- Sc4C3 (I-43d), Fe substituting for Sc, 1 in 16: TPSS total spin magnetic moment of the cell 3.074 Bohr magnetons, maximum atom-resolved spin moment 2.050 Bohr magnetons
- paramontroseite VO2, point defect Zr_V, 1 out of 8: HSE total spin magnetic moment of the cell 7 Bohr magnetons
- LaTaN2O (Pmc21), C substituting for N (6-fold site), 1 in 16: r²SCAN total spin magnetic moment of the cell 1 Bohr magnetons, maximum atom-resolved spin moment 0.362 Bohr magnetons
- rubidium calcium chloride (RbCaCl3) (R3c), point defect v_Rb×, cell size N_atoms = 30: r²SCAN total spin magnetic moment of the cell 1 Bohr magnetons, maximum atom-resolved spin moment 0.142 Bohr magnetons
- ordered Mg0.5Zn0.5Se (Pmc2_1), point defect As_Se (site 2 of 2), 1 out of 16: r2SCAN+D3(BJ) total spin magnetic moment of the cell 1 Bohr magnetons, maximum atom-resolved spin moment 0.360 Bohr magnetons
- Ca4O3F2 (C2/m), point defect N_O (6-fold site), 1 out of 9: r2SCAN+D3(BJ)-ATM total spin magnetic moment of the cell 1 Bohr magnetons, maximum atom-resolved spin moment 0.806 Bohr magnetons
- BaMgSiS4 (P2_1/m), point defect Sb_Mg, 1 out of 4: r2SCAN+SOC total spin magnetic moment of the cell 0.938 Bohr magnetons, maximum atom-resolved spin moment 0.344 Bohr magnetons, max. abs. orbital moment on a single atom 0.006 Bohr magnetons
- zinc-blende ZnS (F-43m), Ta substituting for Zn, 1 in 27: r²SCAN (remark: doubtful: the moment doesn't fit the electron count, so bands are partly filled on this k-mesh) total spin magnetic moment of the cell 2.75 Bohr magnetons, maximum atom-resolved spin moment 1.310 Bohr magnetons
- SrGeN2 (P21/c), neutral N vacancy (3-fold site), 32-atom cell: BEEF-vdW total spin magnetic moment of the cell 0.999 Bohr magnetons, maximum atom-resolved spin moment 0.166 Bohr magnetons
- orthorhombic CaCl2 (Pnnm), point defect Bi_Ca, 1 out of 8: optB86b-vdW total spin magnetic moment of the cell 1 Bohr magnetons, maximum atom-resolved spin moment 0.573 Bohr magnetons
- TiSi3O8 (P2/m), point defect N_O (site 4 of 4), N doping level: 6.25%: GGA-PBEsol total spin magnetic moment of the cell 1 Bohr magnetons, maximum atom-resolved spin moment 0.542 Bohr magnetons
- manganese tin oxide (Mn4SnO8) (C2/m), point defect S_O (site 2 of 3), 1 out of 16: r²SCAN (remark: not the ground state) total spin magnetic moment of the cell 32 Bohr magnetons, maximum atom-resolved spin moment 3.529 Bohr magnetons
- silver cobalt chloride (AgCoCl3), point defect v_Ag× in a sheet, cell size N_atoms = 20: vdW-DF2 (remark: not the ground state) total spin magnetic moment of the cell 13 Bohr magnetons, maximum atom-resolved spin moment 2.485 Bohr magnetons
- tin sulfide (SnS2) (Fd-3m), point defect Fe_Sn, Fe doping level: 25%: BEEF-vdW total spin magnetic moment of the cell 2 Bohr magnetons, maximum atom-resolved spin moment 1.812 Bohr magnetons
- Ba2NH (R3m), C substituting for N, 1 in 7: r²SCAN total spin magnetic moment of the cell 1 Bohr magnetons, maximum atom-resolved spin moment 0.338 Bohr magnetons
- ferroelectric LiTaO3 (R3c), Sc substituting for Ta, 1 in 14: GGA-PBEsol total spin magnetic moment of the cell 2 Bohr magnetons, maximum atom-resolved spin moment 0.356 Bohr magnetons